Calculated properties

## amorphous InGaZnO4, O atom (bonded to 3 Ga; 2.94 Å from the defect) at an O vacancy (charge +2; the missing O was bonded to 2 Ga and 1 Zn; nearest metals Ga at 2.3 Å, Zn at 2.6 Å, Ga at 3.0 Å, Ga at 3.4 Å and Zn at 3.4 Å)
HSE06 on r2SCAN geometries results
remark: such values missed their lab check; a learned potential made the glass
quadrupole coupling C_Q of ¹⁷O: 5.21 MHz

## quartz (SiO2) (P3221), N-on-O substitution (NO), spin state with total moment 2 μB for defect charge +1 and 1 μB for defect charge 0
r2SCAN + one-dimensional multiphonon theory with HSE06 coupling results
remark: from an extrapolated curve; such values missed their lab check badly, and real capture can be far faster
direct multiphonon capture cross-section at 300 K (hole capture at charge 0): 3.9e-16 cm²

## polar orthorhombic HfO2 (Pca21), W–vacancy pair moving on the Hf sublattice, path: the lowest for long-range travel along one line, charge -2
r²SCAN results
remark: a rival form or path lies close; not checked against measurements
migration barrier at a hydrostatic volume change of -1.5%: 2.915 eV
migration barrier at a hydrostatic volume change of +1.5%: 2.940 eV
migration barrier at -2% biaxial strain in the (001) plane: 2.596 eV
migration barrier at +2% biaxial strain in the (001) plane: 3.260 eV
migration barrier at -1% strain under uniaxial stress along [100]: 2.943 eV
migration barrier at +1% strain under uniaxial stress along [100]: 2.908 eV

## bare (0001) face of ruthenium, reaction C5H14NSi* + H2 → SiMe3(NMe2) + H* at a full inhibitor layer of (dimethylamino)trimethylsilane (bound by SiMe3(NMe2) → SiC5H14N* + ½ H2; 1.9 per nm²), simulation cell cross-section 1.57 nm²
optB88-vdW//r2SCAN+rVV10 results
remark: r2SCAN+rVV10 missed its lab check on layers' densities and losses
reaction energy (from the separated reactants to the adsorbed products): -0.55 eV
reaction energy (from the separated reactants to the separated products): 0.54 eV
desorption energy of the gaseous product: 1.09 eV